Simulation summary

| Compound | Symmetry | Case | Theory | Remark | Result | experiment |
|---|---|---|---|---|---|---|
| Ti₃CdC | No. 221 | - | PBE | - | density of states within about 0.2 eV of the Fermi energy 0.723 states/eV per atom; G_VRH 99.66 GPa; modulus of elasticity (Hill average) 243.5 GPa; elastic tensor component C11 305.4 GPa; elastic tensor component C12 65.96 GPa; elastic tensor component C44 88.16 GPa | - |
| bcc vanadium | - | under 3 GPa pressure | PBEsol | - | density of states within about 0.2 eV of the Fermi energy 1.719 states/eV per atom; ⟨vF⟩ 4.124 10⁵ m/s; G_VRH 37.47 GPa; modulus of elasticity (Hill average) 106.1 GPa; elastic tensor component C11 309.4 GPa; elastic tensor component C12 159.3 GPa | V (Im-3m) at ambient pressure: Young's modulus = 134 GPa, C12 = 119 GPa (single crystal, 300 K); V (bcc, Im-3m) at ambient pressure: shear modulus = 47 GPa, C11 = 230.98 GPa (single crystal, 300 K) |
| beta-lithium aluminide | - | - | RPBE+SOC | - | density of states within about 0.2 eV of the Fermi energy 0.170 states/eV per atom; ⟨vF⟩ 5.419 10⁵ m/s | - |
| copper dialuminide | No. 123 | in the IrAl₂ lattice | PBEsol | - | density of states within about 0.2 eV of the Fermi energy 0.341 states/eV per atom; ⟨vF⟩ 9.755 10⁵ m/s; direction-averaged Drude plasma frequency 7.847 eV; ħω_p,ab 7.602 eV; ħω_p,c 8.316 eV; mean ρ0 × λ over crystal directions 9.036 10⁻¹⁶ Ω m² | - |
| Heusler YPd₂In | - | - | LDA | - | density of states within about 0.2 eV of the Fermi energy 0.487 states/eV per atom; ⟨vF⟩ 6.685 10⁵ m/s | - |
| YGa₂ | No. 191 | -0.75% (112̄0) biaxial strain | LDA | doubtful: the average over energy may be far from the value at the Fermi level itself, and can even change the other way | density of states within about 0.2 eV of the Fermi energy 0.410 states/eV per atom | - |
| niobium indium carbide MAX phase | - | - | PW91 | - | density of states within about 0.2 eV of the Fermi energy 0.445 states/eV per atom | - |
| nickel antimonide | No. 194 | in the NiAs lattice | r²SCAN+rVV10 | - | density of states within about 0.2 eV of the Fermi energy 0.262 states/eV per atom; maximum local spin moment 0.000 μB | - |